compound	space group	theory	permittivity at 633 nm (ε1)	permittivity at 633 nm (ε2)
Zn2Ni2La3	C2/m, No. 12	DFT-r2SCAN	-6.4	17
Pt2PdMg	P4/mmm, No. 123	DFT-r2SCAN	-9.2	19
Ta3Ru2Pt	Pmma	DFT-r2SCAN	4.8	26
Sn3GaIr2Sr2	Cm, No. 8	DFT-r2SCAN	-2.1	13
CuTa2	I4/mcm, No. 140	DFT-r2SCAN	-2.9	27
Zn12Cu5Ba2	R-3m, No. 166	DFT-r2SCAN	-12	22
MnGe2	I4/mcm, No. 140	DFT-r2SCAN	5.0	26
In4ScSrO8	R3m, No. 160	DFT-r2SCAN	1.8	0.69